First-principles data

[evGW@r²SCAN] Na3LiI4 in Cmmm: calculated largest energy gap near the Fermi level = 6.382 eV, calculated electronic gap between occupied and empty levels = 6.382 eV
[r²SCAN] monoclinic ordered GaAs₀.₅Sb₀.₅ in P2₁, monoclinic, neutral Ga monovacancy (next to 3 As, 2 Ga and 1 Sb), 32-atom host supercell: density of states within about 0.4 eV of the Fermi energy = 0.350 states/eV per atom
[r²SCAN] orthorhombic Ga₂In₂IrSr in Pmma, orthorhombic, neutral interstitial Ir, 24-atom host supercell: largest atomic shift in the host crystal = 0.406 Å
[r²SCAN] ordered BiSbS₁.₅Te₁.₅, neutral Bi on the Te site (next to 2 Bi and 1 Sb) in a sheet, 20-atom host supercell (remark: doubtful): work function = 5.22 eV
[HSE06] rhombohedral Bi₃TaLi₁₂O₁₆ in R3m, rhombohedral: density = 5.985 g cm⁻³, avg. NN distance rNN = 1.991 Å, a-axis lattice constant = 12.19 Å, cell length c = 7.419 Å, mean separation ⟨d⟩ between bismuth and its 6 closest neighbors = 2.103 Å, mean separation ⟨d⟩ between tantalum and its 6 closest neighbors = 2.031 Å
[optPBE-vdW] (100) orthorhombic Co₃Mo surface in Pmmn, orthorhombic, 8.0 Å thick: density of states within about 0.2 eV of the Fermi energy = 1.196 states/eV per atom, spin polarization near EF = -31.39 %, max. atomic spin moment ms = 0.963 Bohr magnetons
[r²SCAN] orthorhombic Cu₂Au₅Mn in Pbam, orthorhombic, neutral Au on the Cu site, 32-atom host supercell: avg. 1NN radial relaxation around the defect (+ outward, − inward) = 0.051 Å, largest atomic shift in the host crystal = 0.130 Å
[r²SCAN] monoclinic Sr₆Se₂Te₃S in Cm, monoclinic (remark: doubtful): me* = 0.38 m₀
[PBEsol] tetragonal ZnCoHfSc in P4mm, tetragonal, Zr-for-Hf substitution, doped with 12.5% zirconium (remark: doubtful): net μ_spin per cell = 0.000 Bohr magnetons, max. atomic spin moment ms = 0.000 Bohr magnetons
[HSE06] tetragonal Ni₂LiP₂ in I4/mmm, tetragonal, Mg-for-Li substitution, site fraction 1/5: density of states within about 0.4 eV of the Fermi energy = 0.359 states/eV per atom
[HSE03] TcCs₂Br₆, thin (110)-oriented layer, ~11 Å thick, indexed on the ordered crystal's axes (remark: doubtful: the run may have ended in a false, metastable or unconverged electronic or spin state): work function = 5.72 eV
[PBEsol] monoclinic IrTi₄Zr in C2/m, monoclinic: density of states within about 0.2 eV of the Fermi energy = 1.226 states/eV per atom